When a freestanding sheet of TaWS4 (+2.25% uniaxial strain in its plane, at right angles to a shortest lattice vector, other dimensions held) is calculated with DFT-PBEsol, the average distance from each atom to its closest neighbor is 2.423 Å, the geometric thickness (center to center of the outermost atoms) is 3.103 Å, the shortest bond length from W to its first coordination sphere is 2.416 Å and the longest center-to-vertex distance in the W coordination polyhedron is 2.425 Å. We ran DFT-PBEsol on ordered Zn0.5Hg0.5S (space group P3m1) and found that its lowest zone-center optical phonon frequency (negative if imaginary) is 39.72 1/cm. We ran HSE06@PBE on a freestanding sheet of SnSSe and found that its calculated band gap is 1.66 eV. When ScPd3 (space group Pm-3m) (on the lattice of LaPd3) is calculated with revPBE, the average band velocity magnitude at E_F is 3.834 10⁵ m/s. We ran PET-MAD-S 1.6 (machine-learned potential) on Ge5Si9 (space group Cm) (+2.4% shear strain between [001] and [010]) and found that its strain energy is 2.468 meV atom⁻¹ and its shear stress component is 1.480 GPa. When Co4InBi (space group P-6m2) (at 3 GPa) is calculated with DFT-PBEsol, the unit-cell parameter a is 4.287 Å, the unit-cell parameter c is 5.163 Å, the density is 11.31 g/cm^3, the average distance from each atom to its closest neighbor is 2.464 Å, the shortest bond length from Co to its first coordination sphere is 2.443 Å and the longest center-to-vertex distance in the Co coordination polyhedron is 2.824 Å. When ordered Sn0.5Si0.5O2 (space group I41md) is calculated with DFT-PBE, the hole eff. mass (directional harmonic avg.) is 1.466 m_0. When ThFe2 (space group Fd-3m) (at 9 GPa) is calculated with DFT-PBEsol, the N(E) within ~0.2 eV of E_F is 1.409 states/eV per atom, the near-E_F spin polarization is -49.06 % and the maximum site-projected spin moment is 1.406 μ_B. We ran rev-vdW-DF2 on In2NP (space group P-3m1) and found that its formation enthalpy is 0.36 eV atom⁻¹. When Fe7Co (space group Im-3m) (+1% biaxial strain in the (001) plane) is calculated with SevenNet-l3i5 (machine-learned potential), the strain energy is 1.157 meV atom⁻¹ and the mean in-plane stress σ_∥ (positive = tensile) is 1.594 GPa. When ZnInAlO4 (space group Imma) (-4.5% uniaxial strain along [010], other dimensions held) is calculated with PBEsol+D3(BJ), the calculated band gap is 2.47 eV. We ran PET-OMat-S (machine-learned potential) on ordered Cd0.5Hg0.5Se0.5Te0.5 (space group Pmm2) and found that its B_0 is 38 GPa. When ordered Sn0.25Si0.75O2 (space group C2) (+3% uniaxial strain along [010], other dimensions held) is calculated with DFT-PBE, the calculated smallest valence-to-conduction band gap at the same k-point is 3.615 eV. When yttrium orthoaluminate (YAlO3) (space group R-3c) is calculated with DFT-HSE06, the calculated band gap is 6.75 eV. When InAlO3 (space group R-3c) is calculated with r2SCAN+D4, the hole eff. mass (directional harmonic avg.) is 6.055 m_0. When ordered Mg0.75Hg0.25S0.25Te0.75 (space group P3m1) is calculated with PET-OMat-S (machine-learned potential), the average volume per atom is 32.0 Å³/atom. We ran PET-MAD-S 1.6 (machine-learned potential) on PtPdSi2 (space group Pmn21) (-1% uniaxial strain along [100]) and found that its strain energy is 0.544 meV atom⁻¹ and its tension-positive uniaxial stress is -1.175 GPa. When IrPt3Al4 (space group Pm) is calculated with MS2 (remark: doubtful: it includes the strain energy of another functional's geometry), the formation enthalpy is -0.86 eV atom⁻¹. When a freestanding sheet of KSbSeTe is calculated with revPBE+D3(BJ), the ionization potential is 4.48 eV. We ran CHGNet 0.3.0 (machine-learned potential) on InGaN2 (space group P3m1) and found that its average volume per atom is 13.8 Å³/atom. When chromium tantalate (CrTaO4) (space group Cmmm) is calculated with DFT-PBEsol, the N(E) within ~0.2 eV of E_F is 0.125 states/eV per atom, the near-E_F spin polarization is 96.54 % and the maximum site-projected spin moment is 2.740 μ_B. We ran PET-OMat-S (machine-learned potential) on MgMnTe2 (space group P3m1) and found that its elastic stiffness coefficient c44 is 9.99 GPa. When ordered Ge0.625Sn0.375 (space group Amm2) (at 5 GPa) is calculated with DFT-PBE, the unit-cell parameter a is 4.169 Å, the b lattice parameter is 8.399 Å, the unit-cell parameter c is 11.96 Å, the density is 5.705 g/cm^3, the average distance from each atom to its closest neighbor is 2.524 Å and the avg. 1NN shell distance (Sn site) is 2.631 Å. We ran DFT-PBE on CdPbSe2 (space group P-4m2) (remark: without LO-TO splitting) and found that its highest Γ-point phonon frequency is 152 1/cm.